First-principles data

crystal  system  functional  remark  adsorption energy prior to reaction (negative values indicate binding) [eV]  ΔE from infinitely separated reactants to infinitely separated products [eV]  reaction energy ΔE at the best site sampled, with reactants and products at infinite separation [eV]  energy of reaction with all products still adsorbed, relative to the isolated reactants [eV]  ΔE_des (gaseous product) [eV]
hydroxylated α-cristobalite SiO2(101) (single silanols, 4.9 OH/nm²)  reaction O-Si(SiCl3)Cl2* + H2O2 → O-Si(SiCl3)Cl(OOH)* + HCl (co-reactant's ligand exchange; following O-H* + Si2Cl6 → O-Si(SiCl3)Cl2* + HCl; the grafted Si is bonded to one O of the surface; SiCl3 = trichlorosilyl), 1.63 nm² surface cell  rev-vdW-DF2//r2SCAN+rVV10  not checked against measurements  -0.63  -0.05  -0.25  -0.44  0.39